DFT results

With r²SCAN+rVV10, we obtain for the etch step (*O)Si(CH3)3 + HF(g) + NH3(g) → *OH + NH3(g) + SiF(CH3)3(g) (HF breaking the last Si-O back bond, with NH3 as the proton's relay) on hydroxylated (101) face of α-cristobalite (SiO$_{2}$) bearing 4.9 Q³ silanols per nm² (computational cell spanning 1.63 nm² in the surface plane) (remark: other bonds change too) a slab HOMO energy vs. vacuum after reaction, with any gas-phase product removed of -7.95 eV, an E$_{LUMO}$ of the reacted slab (E$_{vac}$ = 0, any gas product removed) of -1.40 eV and a Δμ per cell along the outward normal (final minus initial surface, any gaseous product removed) of -0.01 e Å.

Calculations on the etch step (*Si)(*SiH)2SiH + HF(g) + H2O(g) → (*SiH)2SiHF + *SiH + H2O(g) (HF breaking the Si-Si back bond, with H2O as the proton's relay) on H-covered Si(110) with one adatom bound to each topmost Si (computational cell spanning 1.25 nm² in the surface plane) with r²SCAN+rVV10 (remark: its k-points omit Γ, so the gap may be too wide) yield a pre-reaction highest occupied energy level of the slab with respect to vacuum of -5.31 eV, a lowest unoccupied orbital energy of the initial slab on the absolute vacuum scale of -3.23 eV, a slab HOMO energy vs. vacuum after reaction, with any gas-phase product removed of -5.45 eV and an E$_{LUMO}$ of the reacted slab (E$_{vac}$ = 0, any gas product removed) of -3.34 eV.